Calculated properties

According to r2SCAN+U, MnPtF6 in Fm-3m has a density of 4.71 g/cm³ and an energy above competing phases of 33 meV/atom. Experimentally, MnPtF6 (LiSbF6 type, R-3) has a density of 5.64 g/cm³ (powder). At the r2SCAN level, NaCu4S4 in P2/m shows a density of 4.02 g/cm³, an energy above competing phases of 51 meV/atom, a cohesive energy of 3.60 eV/atom and a states at Fermi level of 0.92 per eV per atom. At the r2SCAN level, BaS2 in C2/c shows a density of 3.74 g/cm³, an energy above competing phases of -8 meV/atom and a cohesive energy of 4.32 eV/atom. Experiment gives BaS2 (C2/c) a density of 3.84 g/cm³ (YbS2 type, single crystal, X-ray density, X-ray diffraction). According to r2SCAN, Au5Sn in R32 has a density of 16.60 g/cm³, an energy above competing phases of 35 meV/atom, a cohesive energy of 3.40 eV/atom and a states at Fermi level of 0.28 per eV per atom. When it is measured, the density is 16300 kg/m³ (ζ'). At the PBE+U level, Ni7O8 in C2/m shows a density of 5.91 g/cm³ and a states at Fermi level of 0.29 per eV per atom. According to r2SCAN, Mg4Mn5(AsO4)6 in P21/c has a density of 4.10 g/cm³, an energy above competing phases of 34 meV/atom and a cohesive energy of 4.71 eV/atom. At the rev-vdW-DF2 level, ScTaC in P3m1 shows a density of 8.76 g/cm³ and a states at Fermi level of 0.801 per eV per atom. At the r2SCAN+rVV10 level, Pt4Se3Cl2 in C2/c shows a density of 9.25 g/cm³, an energy above competing phases of 26 meV/atom and a cohesive energy of 4.35 eV/atom. At the r2SCAN level, Sc7Cu2Te2 in Imm2 shows a density of 4.76 g/cm³, an energy above competing phases of 16 meV/atom, a cohesive energy of 4.28 eV/atom and a states at Fermi level of 0.77 per eV per atom. According to r2SCAN, ReIrSi3 in Pcca (no spin) has a density of 10.68 g/cm³, a cohesive energy of 6.07 eV/atom and a states at Fermi level of 0.07 per eV per atom. At the PBE level, monoclinic RbTaO3 in C2/m shows a density of 6.08 g/cm³ and a cohesive energy of 6.27 eV/atom. At the PBE level, trogtalite (CoSe2) shows a density of 7.19 g/cm³, an energy above competing phases of 36 meV/atom, a cohesive energy of 3.70 eV/atom and a states at Fermi level of 0.45 per eV per atom. In experiments on it, the density is 7.12 g/cm³ (trogtalite, calculated from X-ray cell).